{"formula": "the product complex of the gas-phase ligand exchange Cu(P(CH3)3)(acac) + SiH2Cl2 → Cu(P(CH3)3)Cl + SiH2ClOC(CH3)(CHC(CH3)(O))", "case": "singlet; acac: acetylacetonate", "xc": "ωB97X-D3(BJ)", "r(Cu–O) of the scissile bond [Å]": 2.87, "Mayer bond order of the Cu–O bond broken in the reaction": 0.00, "r(Si–Cl) of the scissile bond [Å]": 4.38, "Mayer bond order of the Si–Cl bond broken in the reaction": 0.00, "d(Cu–Cl) for the bond formed by the reaction [Å]": 2.13, "Mayer bond order of the new Cu–Cl bond made by the reaction": 0.85}
{"formula": "H-terminated Si(110) (one H per surface Si atom)", "case": "etch step (*Si)(*SiH)2Si• + Br2(g) → (*Si)(*SiH)2SiBr + Br(g) (the dangling bond taking Br from Br2), 1.25 nm² cell", "xc": "HSE06-D3(BJ)//r2SCAN+rVV10 with a CCSD(T) cluster correction", "remark": "not checked against measurements; without the halogen atom's spin-orbit coupling", "reaction energy from separated reactants to separated products [eV]": -1.63, "reaction energy ΔE_r (free reactants to adsorbed products, desorption excluded) [eV]": -1.90}
{"formula": "monoclinic (P21/c) ZrO2 with La on 3.12% of the cation sites and V on 3.12% of the cation sites", "case": "stress-free, one quasi-random Zr30LaVO64 cell", "xc": "LDA", "mean static k value at fixed strain": 21.4, "lowest principal static dielectric constant at constant strain": 17.1, "intermediate principal value of the clamped static dielectric tensor": 22.7, "highest principal static relative permittivity at constant strain": 24.5}
{"formula": "a shorted capacitor of polar (Pca21) HfO2 (001) between Ti-ended TiN(111) electrodes", "case": "8 cation planes thick, rock-salt TiN strained to fit the film, abrupt single-domain model, polarization counted from cubic fluorite, with 1/2 O removed for each outermost cation at its top interface, polarized away from the top interface", "xc": "PBEsol on r2SCAN+rVV10 geometries", "remark": "not checked against measurements; includes any change in the interface's reconstruction", "energy of the oxygen-poor interface relative to the stoichiometric one (uncorrected, chemical potential set by O₂ at 0 K) [eV per O removed]": 5.41}
{"formula": "GaF3(01-12) at its fivefold site", "case": "top Ga atom (originally bonded to 5 F) carrying 1 SCH3 (the surface has 1 F fewer), 2.01 nm² cell", "xc": "r2SCAN+rVV10", "Bader partial charge on the gallium atom [e]": 2.08, "overall QTAIM (Bader) charge of the ligands [e]": -0.26, "outward displacement of the Ga atom [Å]": 0.19, "shortest bond length between the Ga atom and the surface [Å]": 1.89, "CN of Ga to the surface (remaining bonds, excluding ligands)": 5}
{"formula": "InAs", "sg": "F4̄3m", "case": "under a constant hydrostatic pressure of 4 GPa, in tension along [111], other stresses relaxed, stress and strain counted from the hydrostatic state", "xc": "r2SCAN", "true stress σ at a tensile strain of 15% [GPa]": 13.6, "true stress σ at a tensile strain of 17.5% [GPa]": 14.8, "true stress σ at a tensile strain of 20% [GPa]": 15.3, "true stress σ at a tensile strain of 21.4% [GPa]": 15.3, "true stress σ at a tensile strain of 22.5% [GPa]": 15.2, "true stress σ at a tensile strain of 23.8% [GPa]": 15.0}
{"formula": "reaction (CH3)2NNH2* → N(CH3)2* + NH2* on Ru(0001) precovered with 1.9 (MeCp) per nm²", "case": "1.59 nm² cell", "xc": "r2SCAN+rVV10//rev-vdW-DF2", "remark": "the same calculation in rev-vdW-DF2 missed its lab check on clean surfaces' barriers", "activation energy from the adsorbed reactant [eV]": 0.40}
{"formula": "gaseous SiFCl3", "case": "name: trichlorofluorosilane", "xc": "binary-encounter-Bethe (BEB) theory on G0W0 levels//ωB97X-D3(BJ)", "remark": "not checked against measurements", "k_ion (Maxwellian electrons, k_BT = 2 eV) [m³/s]": 1.3e-16, "k_ion (Maxwellian electrons, k_BT = 3 eV) [m³/s]": 1.5e-15, "k_ion (Maxwellian electrons, k_BT = 5 eV) [m³/s]": 1.3e-14, "k_ion (Maxwellian electrons, k_BT = 10 eV) [m³/s]": 7.8e-14}